{"formula": "amorphous In₂O₃ (a-In₂O₃)", "case": "O atom (neighbours In at 2.05 Å (which has 6 O), In at 2.07 Å (5 O), In at 2.11 Å (6 O)), quenched sample no. 1, free of defects, convolved with a 1 eV broadening function, energies calibrated on the observed peak of ZnO", "xc": "LAK with a full core hole on r2SCAN geometries", "remark": "not checked against measurements; a learned potential made the glass", "O K-edge XANES peak height (absolute cross section, peak 1 of 3) [Mb]": 1.04, "O K-edge absorption cross section at the 2nd of 3 peaks [Mb]": 0.80, "O K-edge NEXAFS cross section at the 3rd of 3 maxima [Mb]": 0.34}
{"formula": "wurtzite-type AlN with strontium substituted on 12.5% and titanium on 12.5% of the cation sites", "case": "zero stress, one Al₃₆Sr₆Ti₆N₄₈ special quasirandom structure (SQS)", "xc": "r2SCAN meta-GGA", "longitudinal bulk acoustic wave velocity along the c axis, open circuit [km s⁻¹]": 8.97}
{"formula": "antiparallel bilayer HfSe₂ halfway between the AbC AcB and AbC BaC stackings", "case": "stacking read from the bottom up, capitals denote anions, perpendicular displacement field D/ε0, positive from bottom to top, ions clamped", "xc": "r2SCAN+rVV10", "remark": "not checked against measurements", "stacking energy with respect to AbC AcB at -2 V/nm [meV per unit cell]": 12.07, "stacking energy with respect to AbC AcB at -1 V/nm [meV per unit cell]": 12.52, "stacking energy with respect to AbC AcB at -0.4 V/nm [meV per unit cell]": 12.78, "stacking energy with respect to AbC AcB at 0 V/nm [meV per unit cell]": 12.94, "stacking energy with respect to AbC AcB at 0.4 V/nm [meV per unit cell]": 13.10, "stacking energy with respect to AbC AcB at 1 V/nm [meV per unit cell]": 13.33}
{"formula": "gas-phase dissociative electron attachment e⁻ + InCl(NMe2) → In(NMe2) + Cl⁻", "xc": "ωB97M-V//ωB97X-D3(BJ)", "remark": "not checked against measurements", "thermochemical threshold E_th(0 K) [eV]": -1.12}
{"formula": "CH₃CHNCH₃/ScSi(010) (Sc/Si-terminated, axis convention c < a < b)", "xc": "r2SCAN+rVV10//rev-vdW-DF2", "remark": "the same calculation in rev-vdW-DF2 missed its lab check; the program warned about an electronic state", "energy of adsorption (negative = exothermic) [eV]": -1.66, "ΔE_f (vs. CH₄(g), NH₃(g), H₂(g)) [eV]": 2.25}
{"formula": "reaction SiF₃I(g) → SiF₂I(g) + F(g)", "xc": "ωB97M-V//ωB97X-D3(BJ)", "remark": "not checked against measurements", "dissociation energy at 0 K [eV]": 6.74}
{"formula": "polar orthorhombic (Pca21) ZrO2", "case": "(111) film at -3% biaxial strain, uniform polarization reversal with the polar and spacer layers swapping roles", "xc": "r2SCAN+rVV10", "remark": "not checked against measurements; the path passes a structure below both polar states", "ferroelectric switching barrier [meV per formula unit]": 22.8}
{"formula": "low-density non-crystalline InGaZnO₄ (mass density 4.75 g/cm³)", "case": "Zn atom (bonded to 5 O; 2.43 Å from the defect) at interstitial H (charge +1; as a hydroxyl; nearest metals Zn at 2.3 Å, Zn at 2.4 Å, In at 2.6 Å, Zn at 2.7 Å and Ga at 2.9 Å)", "xc": "r2SCAN meta-GGA", "remark": "such values missed their lab check; a learned potential made the glass", "⁶⁷Zn NQCC (C_Q) [MHz]": -16.2, "quadrupole asymmetry parameter η": 0.88}